Calculated properties

When the (2 1 1) Co2Mo3N surface (P4132) (outermost layer Mo, subsurface 2 Mo) is calculated with DFT (r2SCAN), the E_surf is 2.74 J m-2.

When the (010) surface of AgPS (Pnma) (ending in AgPS over AgPS) is calculated with DFT (r2SCAN), the outward displacement of the outermost Ag atoms relative to the slab centre is -0.52 Å, the outward displacement of the outermost P atoms relative to the slab centre is -0.12 Å and the outward displacement of the outermost S atoms relative to the slab centre is 0.21 Å.

We ran r2SCAN with HSE06 band edges on a C-on-O substitution (C_O) in AlGeO3 (P-31m) and found that its emission linewidth at 300 K for hole capture by the -1 charge state is 0.71 eV.

We ran r2SCAN with HSE06 band edges on a Dy-for-In substitution in ordered In0.125Al0.875N (No. 8) and found that its zero-phonon line energy E_ZPL for capture of an electron by the defect with charge +1 is 3.93 eV, its reorganisation energy λ for electron capture by a centre of charge +1 is 0.64 eV, its average phonon energy ⟨ħω⟩ for electron trapping at a defect of charge +1 is 69 meV, its Huang–Rhys factor (lower bound) for electron capture in the +1 charge state is 9.4, its classical energy barrier to non-radiative electron capture by the defect in charge state +1 is 4.17 eV and its PL band maximum ħω_max for radiative capture of a CBM electron in charge state +1 is 3.28 eV.

When Al and Ga on each other's sites in Al7Ga4La3 (C2/m) (charge: 0) is calculated with DFT (r2SCAN), the energy required to interchange two atoms on nearby lattice sites is 0.06 eV.

When the (1 0 1) RhScSi2 surface (Pnma) (outermost layer Sc, subsurface Si) is calculated with DFT (r2SCAN), the outward displacement of the outermost Sc atoms relative to the slab centre is -0.07 Å.

When the (0001) Zn2SrSb2 surface (P-3m1) (outermost layer Zn, subsurface Sb) is calculated with r2SCAN+rVV10, the electron work function is 4.59 eV.

We ran DFT (r2SCAN) on the (1 0 3) Cu2CaGe2 surface (I4/mmm) (outermost layer Cu, subsurface Ge) and found that its electron work function is 3.97 eV.

We ran DFT (r2SCAN) on the (101) surface of CaBi2O6 (P42/mnm) (ending in half a plane of O over half a plane of Ca, half a plane of O and BiO) and found that its E_surf is 1.03 J m-2.

We ran DFT (r2SCAN) on the (20-1) surface of Ni2CoSe4 (C2/m) (ending in Se over Ni) and found that its local magnetic moment of the topmost Ni atoms is 0.47 Bohr magnetons and its local magnetic moment of the topmost Co atoms is 1.04 Bohr magnetons.

We ran hybrid DFT (HSE06) on the Cd-Mg pair (Cd_Ga–Mg_Ga) in cubic gallium(III) phosphide and found that its net spin magnetic moment m_s at defect charge 0 is 0 Bohr magnetons, its net spin magnetic moment m_s at defect charge -1 is 1 Bohr magnetons and its net spin magnetic moment m_s at defect charge -2 is 0 Bohr magnetons.

When the (1 1 0) Mn3Ca2O8 surface (C2/m) (outermost layer O, subsurface O and Ca, from the bulk band edges) is calculated with r2SCAN+U, the electron affinity χ is 3.83 eV.

We ran r2SCAN+rVV10 with HSE06 band edges on a F-on-Te substitution (F_Te) in chalcopyrite silver gallium ditelluride (under the most favorable growth conditions for the defect) and found that its charge-state +1 formation energy (E_F at the VB maximum) is 1.44 eV, its charge-state 0 formation energy (E_F at the VB maximum) is 2.28 eV and its charge-state -1 formation energy (E_F at the VB maximum) is 2.63 eV.

When the (0 1 0) NpCuKS3 surface (Cmcm) (outermost layer K, subsurface 2 S) is calculated with DFT (r2SCAN), the tensile surface stress τ averaged over in-plane directions is -0.3 N/m.

We ran DFT (r2SCAN) on the (1 0 0) Sn2Zn3Ru2 surface (Pnma) (outermost layer ZnSn (out of RuZnSn2), subsurface RuSn (out of RuZnSn2), Zn, RuZn, RuZn, Zn, RuZnSn2, RuZnSn2 and Zn) and found that its electron work function is 4.41 eV.

When the Sc-vacancy pair (Sc_Ga–V_N) in α-gallium(III) nitride is calculated with DFT (r2SCAN), the E_bind (energy released on pairing) for Sc_Ga⁰ + V_N⁺³ ⇌ (Sc_Ga-V_N)⁺³ is -0.10 eV, the E_bind (energy released on pairing) for Sc_Ga⁰ + V_N⁺² ⇌ (Sc_Ga-V_N)⁺² is 0.14 eV, the E_bind (energy released on pairing) for Sc_Ga⁰ + V_N⁺¹ ⇌ (Sc_Ga-V_N)⁺¹ is 0.14 eV, the E_bind (energy released on pairing) for Sc_Ga⁰ + V_N⁰ ⇌ (Sc_Ga-V_N)⁰ is 0.52 eV and the E_bind (energy released on pairing) for Sc_Ga⁰ + V_N⁻¹ ⇌ (Sc_Ga-V_N)⁻¹ is 0.63 eV.

We ran DFT (r2SCAN) on the (100) surface of Sr2WO5 (Pnma) (ending in 2 O over Sr (out of SrW), O, W (out of SrW) and O) and found that its outward displacement of the outermost O atoms relative to the slab centre is -0.22 Å.

When F vacancy in Ba2CaF6 (Immm) (site 4h at 0 0.28 0.5) is calculated with r2SCAN with HSE06 band edges (remark: further charges may be stable), the (+1/0) donor level above the valence band is 7.36 eV, the (+1/0) donor level below the conduction band is 1.30 eV, the (0/-1) acceptor level above the valence band is 8.28 eV and the (0/-1) acceptor level below the conduction band is 0.38 eV.

When the (001) surface of Y2MnZnC (P4/mmm) (ending in MnZn over Y2C) is calculated with DFT (r2SCAN), the electron work function is 3.91 eV.

When the (0 0 1) monoclinic perovskite bismuth manganese trioxide surface (C2/c) (outermost layer BiO, subsurface O and, on the other side, outermost layer O, subsurface Mn) is calculated with DFT (r2SCAN), the average surface energy of the two slab faces is 1.15 J m-2 and the average tensile surface stress (τ_11 + τ_22)/2 is 0.5 N/m.

When the (2 0 -1) KNiGa2(PO4)3·2H2O surface (C2/c) (outermost layer O, subsurface O, O and O, from the bulk band edges) is calculated with hybrid DFT (HSE06), the electron affinity χ is 2.72 eV.

When the Ag self-interstitial (Ag_i) in AgMoO6P (P21/c) is calculated with r2SCAN with HSE06 band edges (remark: further charges may be stable), the E_ZPL (hole capture, initial charge 0) is 2.53 eV, the Franck–Condon shift for hole capture at charge 0 is 0.62 eV, the average vibrational quantum for hole capture by a center of charge 0 is 90 meV, the classical NMP hole-capture barrier (initial charge state 0) is 1.45 eV, the luminescence peak if a centre of charge 0 captures a hole radiatively is 1.91 eV and the emission linewidth at 300 K for hole capture by the 0 charge state is 0.57 eV.

We ran DFT (r2SCAN) on a neutral Al vacancy in Mo3Al8 (C2/m) (site 4i at 0.46 0 0.18, Al-rich) and found that its unrelaxed formation energy E_f is 2.95 eV.

When InZnBa3 (Cmcm) is calculated with r2SCAN+rVV10, the V/N is 41.2 Å^3/atom.